| crystal | symmetry | case | method | remark | result |
|---|---|---|---|---|---|
| antipolar orthorhombic (Pbca) HfO2 with Pb on 3.12% of the cation sites and compensating vacancies on 1.56% of the O sites | - | stress-free, one quasi-random Hf31PbO63 cell | r2SCAN+rVV10 | not checked against measurements | shortest pseudocubic lattice parameter 4.986 Å; intermediate pseudocubic lattice constant 5.068 Å; longest pseudocubic axis 5.235 Å |
| CaCu2Ge2 | I4/mmm | r2SCAN structure | HSE | - | mean Fermi velocity vF 10.6 ×10⁵ m/s |
| Mn at the (10-11)[1-210] symmetric tilt grain boundary in hcp Ru | - | substituting for Ru, 2.53 solute atoms per nm² | r2SCAN + Landauer transport | this method missed its lab check on pure metals' clean boundaries; the functionals differ widely on the added resistance; what a magnetic solute adds depends strongly on the functional; the functionals differ on the solute's moment; may not be converged | change in specific resistance relative to the clean grain boundary 0.154 fΩ m²; RA 0.438 fΩ m²; mean electron reflection probability 41.6 %; G/A (Landauer) 0.9497 ×10¹⁵ S/m² |
| iridium | No. 225 | Ta solute–vacancy exchange jump into a neighboring Ir site, 2.72 Å jump with fractional vector 0, 0.5, 0.5 | RPBE | not checked against measurements | activation barrier for the jump 2.20 eV |
| (100) HfF4 with one additional HfF4 unit | - | reaction Hf* + 4 F* + 3 SiCl4(g) → HfFCl3(g) + 3 SiFCl3(g) at the added Hf atom (originally bonded to 6 F), 1.52 nm² cell | HSE06-D3(BJ)//r2SCAN+rVV10 | r2SCAN+rVV10 missed its lab check on which materials etch | total reaction energy per atom removed 0.76 eV |
| nitrided SiO2 film on the Si(001) substrate | - | O atom (bonded to 2 Si at 1.63 to 1.65 Å with an angle of 122°; 5.6 Å into the amorphous SiO2 from the interface) in a stack | PBEsol ΔSCF on HSE06 geometries | atoms' shifts narrowly missed their lab check; one small model of the interface | O 1s CLS vs. mean BE inside a-SiO2 -0.04 eV; initial-state ΔBE(O 1s) vs. mean line in the a-SiO2 interior -0.03 eV; final-state (relaxation) component of the O 1s chemical shift referenced to the mean peak position inside the amorphous SiO2 -0.01 eV |
| clean Cu(111) single-crystal surface | - | ordered monolayer of the phosphonic acid C6H7O3P (R-PO(OH)2 → RPO3* + H2, R = phenyl), 3.64 molecules per nm², 1 per cell | rev-vdW-DF2 | not checked against measurements | average reaction energy per adsorbate (uncoated surface and gas as reference, negative = favourable) -0.55 eV; monolayer formation energy per unit area from the uncoated surface and the gas (negative if favourable) -2.0 eV/nm²; Φ_bare 5.07 eV |
| ZrO2:Sr (Pca2₁, 3.12% cation-site substitution, 1.56% of O sites vacant for charge balance) | - | (001) film at -1% biaxial strain, one quasi-random Zr31SrO63 cell, uniform polarization reversal with oxygen crossing the cation planes, through Pbcm | GGA-PBEsol | not checked against measurements | ferroelectric switching barrier 132.9 meV per formula unit; reaction energy of polarization switching, E_final − E_initial, without dopant rearrangement -0.1 meV per formula unit; Ps along c (ΔP/2) 63.8 μC/cm² |
| addition channel of the gas-phase VOCl3 + BH3 reaction leading to VH(BH2O)Cl3 | - | - | PW6B95-D3(BJ)//ωB97X-D3(BJ) | not checked against measurements; one step's saddle wasn't found in DFT | TS enthalpy at 298 K relative to separated reactants (singlet pathway, step 2 of 2) -11.3 kJ mol⁻¹ |
| monoclinic zirconium oxide | - | substitutional Si impurity at the Zr site, net spin 0 μB at charge 0 and 1 μB at charge -1, in a metastable form at charge -1 | HSE06 + one-dimensional multiphonon theory | from an extrapolated curve; near or past the s-wave limit, so it only shows fast capture; such values missed their lab check badly, and real capture can be far faster | direct nonradiative multiphonon electron capture cross section at room temperature, initial charge state 0 1.6e-15 cm²; direct nonradiative multiphonon electron capture cross section at T = 150 K, initial charge state 0 5.8e-16 cm²; direct nonradiative multiphonon electron capture cross section at T = 450 K, initial charge state 0 3e-15 cm²; direct multiphonon rate coefficient for electron capture at room temperature into the defect with initial charge q = 0 1.1e-08 cm³/s; activation energy of the electron capture cross-section near 300 K, charge state 0 0.04 eV |
| fluorinated α-Al2O3(0001) with 10.2 F/nm² | - | reaction Al(Me2amd)2* + F* → Al vacancy + AlF(Me2amd)2(g) (Me2amd = N,N'-dimethylacetamidinate) at a top Al atom (originally bonded to 3 F and 3 O), in a rebuilt form of the surface, 1.37 nm² cell | HSE06-D3(BJ)//r2SCAN+rVV10 | not checked against measurements; the starting site has a lower form; the surface has many rebuilt forms, and lower ones may exist | E_des(etch product) 6.30 eV |
| monoclinic HfO2 | P21/c | La on Hf's site next to a vacancy of O, on the O site with 3 Hf neighbours at a mean 2.08 Å, net spin 0 μB at charge +1 and 1 μB at charge 0 | HSE | - | generalised configuration coordinate offset ΔQ between the +1 and 0 charge states 3.38 amu^½ Å; max. atomic displacement, +1/0 0.32 Å |
| the gas-phase dissociative electron attachment e⁻ + Ca(OH) → Ca + OH⁻ | - | - | ωB97M-V//ωB97X-D3(BJ) | not checked against measurements | thermochemical threshold at 0 K 2.21 eV |
| CaMgSi2O6 in non-crystalline form | - | reaction Mg-O + H2O → Mg-OH + H-O of one molecule with one Mg-O bond, at one 1.97 Å bond picked as typical, with the attacked Mg bonded to 6 O, and the leaving O to 1 Si, 1 Mg and 1 Ca at angles of 101° and 129° to the bond | r2SCAN+rVV10 | a learned potential made the glass; other bonds change too; the attacked bond doesn't fully break | zero-point energy (ZPE) contribution to the transition state energy, referenced to the isolated molecule and the empty glass 0.08 eV; ZPE correction to the reaction energy (from the gas-phase molecule and pristine glass) 0.12 eV |
| amorphous indium-zinc oxide (5:1 In:Zn) | - | O atom (bonded to 3 In at 2.06 to 2.26 Å), defect-free, quenched sample 1 | r²SCAN | such values missed their lab check; a learned potential made the glass | NQCC C_Q for ¹⁷O 3.45 MHz; quadrupole asymmetry parameter η 0.39 |
| α-quartz silicon dioxide | - | complex of a substitutional Zr impurity at the Si site and an O interstitial, charge +2, spin 1, about C1 symmetry, nucleus: O with 2 Si at 1.57 to 1.65 Å, 3.31 Å from the atom with the most spin | HSE | - | isotropic ¹⁷O HFCC -3.38 MHz; uniaxial hyperfine constant b of the oxygen-17 nucleus (A∥ = a + 2b) -1.36 MHz; quadrupolar coupling constant χ of oxygen-17 -5.20 MHz; η 0.31; ∫(ρ↑ − ρ↓) dV over the atom's Voronoi cell 0.012 electrons; net s-electron spin within the atom's projector augmented-wave sphere 0.001 electrons |
| isolated Ti atom on defective free-standing ML 1H-MoSe2 (one V_Se, upper Se sublayer) | - | - | r2SCAN+rVV10 | this method missed its lab check | E_ads at the most favorable site, referenced to the isolated atom, positive for binding 5.20 eV; ETS (through-sheet penetration, free atom = 0) -1.55 eV; E_f at the lowest-energy site (μ_Ti = bulk Ti) -0.33 eV; energy of the penetration transition state referenced to bulk Ti 3.33 eV; energy relative to an adatom on the pristine sheet at its deepest site -3.22 eV; energy at the through-sheet saddle point with respect to an adatom on the defect-free sheet 0.43 eV |
| Y on Ta's site in amorphous TaN | - | mean over sites | r²SCAN | a learned potential made the glass | net atomic charge of Y from Bader analysis 1.73 e; volume enclosed by the zero-flux surfaces around Y 12.2 Å3; on-site magnetic moment of Y 0.0 Bohr magnetons; d_min(Y–X), X = any neighbouring atom 2.21 Å |
| low-density amorphous InGaZnO4 (5.53 g/cm³) | - | O atom (bonded to 1 In and 2 Ga; to 1 In and 3 Ga without the defect; 3.28 Å from the defect) at interstitial H (charge -1; as a hydroxyl; nearest metals In at 2.5 Å, In at 2.7 Å, Ga at 2.9 Å, In at 3.0 Å and Ga at 3.0 Å) | r²SCAN | such values missed their lab check; a learned potential made the glass; it may ionize in a larger cell; metals trap two of the electrons, and in HSE06 such forms are almost never as stable as charge +1 | NQCC C_Q for ¹⁷O 4.12 MHz; quadrupole asymmetry parameter η 0.84 |
| unimolecular decomposition of VCl4(g) to VCl3(g) and Cl(g) | - | - | PBE0-D3(BJ)//ωB97X-D3(BJ) | not checked against measurements | bond dissociation energy at 0 K 3.02 eV |
| the gas-phase dissociative electron attachment e⁻ + SiHF2 → SiF2 + H⁻ | - | - | B2GP-PLYP-D3(BJ)//ωB97X-D3(BJ) | not checked against measurements | thermochemical threshold at 0 K 1.24 eV |
| transition state of the gas-phase abstraction Ru(EtCp)(dmpd) + CH3 → Ru(CH3C(CH2)CHC(CH2)CH2)(EtCp) + CH4 | - | doublet path; dmpd: 2,4-dimethylpentadienyl | ωB97X-D3(BJ) | - | magnitude of ν_imag 1735 1/cm; Hirshfeld group charge Q of the atoms originating from the first reactant 0.02 e; net spin population on the first reactant fragment 0.47 |
| wurtzite-type AlN with gadolinium substituted on 8.33% of the cation sites | - | (0001) film at +3% biaxial strain, one quasi-random Al44Gd4N48 cell, uniform polarization reversal through the layered hexagonal structure | DFT-LDA | not checked against measurements | ferroelectric switching barrier 190.4 meV per formula unit; reaction energy of polarization switching, E_final − E_initial, without dopant rearrangement 0.6 meV per formula unit |
| reaction IrO2Cl(g) + e⁻ → IrOCl(g) + O⁻(g) | - | - | B2GP-PLYP-D3(BJ)//ωB97X-D3(BJ) | not checked against measurements | thermochemical threshold at 0 K 3.68 eV |
| antipolar orthorhombic (Pbca) ZrO2 doped with 9.38 cat.% Ni, charge-compensated by oxygen vacancies on 4.69% of the O sites | - | stress-free, one quasi-random Zr29Ni3O61 cell | r2SCAN+rVV10 | not checked against measurements | relative energy with respect to the ferroelectric Pca2_1 phase -12.0 meV per formula unit |
| amorphous In-Ga-Zn oxide (In:Ga:Zn = 1:2:1) | - | In atom (bonded to 6 O; 3.11 Å from the defect) at interstitial H (charge -1; as H on metal; nearest metals In at 1.8 Å, Ga at 2.2 Å, Ga at 2.7 Å, Zn at 3.1 Å and In at 3.1 Å) | HSE06 on r2SCAN geometries | such values missed their lab check, which had only other elements; a learned potential made the glass; usually not the lowest form at this charge | ¹¹⁵In quadrupolar coupling constant C_Q -182 MHz |
| the gas-phase reaction TaEtCl4 → TaHCl4 + C2H4 | - | - | r2SCAN-D4//PBE0-D3(BJ) | not checked against measurements; the saddle lies below the separated products | enthalpy of activation, ΔH‡, at T = 298 K for one step 108.0 kJ mol⁻¹ |
| reaction SiN(C(CH3)(NCH3))(CH3)* → Me-amd* + Si* on Si-terminated MnP-type RhSi(011) (axes b < a < c) | - | Me-amd: N,N'-dimethylacetamidinate | r2SCAN+rVV10//rev-vdW-DF2 | the same calculation in rev-vdW-DF2 missed its lab check | energy barrier for the surface reaction from the adsorbed initial state 1.01 eV |
| a vacancy of S in free-standing monolayer 2H-WS2 | - | - | r2SCAN+rVV10 | such values missed their lab check | acceptor ionization energy (0/1−) 1.81 eV; E_CBM - E(0/1−) 0.16 eV; vacuum-aligned ε(0/-1) -4.14 eV |
| CH3CH2CH2CH adsorbed on Si-terminated NbSi2(10-12) | - | - | rev-vdW-DF2 | - | Bader net charge Q_ads -1.28 e; adsorption-induced work function change at a coverage of one adsorbate per 1.53 nm² -0.34 eV; wavenumber of the stiffest harmonic adsorbate mode 3010 1/cm |
| bixbyite In2O3 | Ia-3 | Zn on In's site, charge 0, spin 1/2, on the In site with 6 O at a mean 2.19 Å, about C2 symmetry | HSE | a lower, rearranged state exists | total spin population on the In atoms -0.03 electrons; total spin population on the O atoms 1.02 electrons; total spin population on the Zn atoms 0.01 electrons |
| B segregated to the Σ17 (530)[001] symmetrical tilt grain boundary in body-centered cubic Mo | - | interstitial, 3.46 solute atoms per nm² | r2SCAN + Landauer transport | this method missed its lab check on pure metals' clean boundaries; the solute changed the boundary's structure; may not be converged | change in specific resistance relative to the clean grain boundary -0.027 fΩ m²; RA 0.833 fΩ m²; mean electron reflection probability 50.0 %; G/A (Landauer) 0.5998 ×10¹⁵ S/m² |